Calculated properties

Compound, Case, Functional, Remark, "E(+1/0) − EV, with EV of amorphous ZrO2 [eV]"
vacant O site near the boundary between non-crystalline ZrO2 and non-crystalline Al2O3, at a depth of 5.4 Å in amorphous ZrO2 from interface 1, HISS, one site in one model; a metastable level in HSE06; the same calculation in HSE06 missed its lab check, 4.59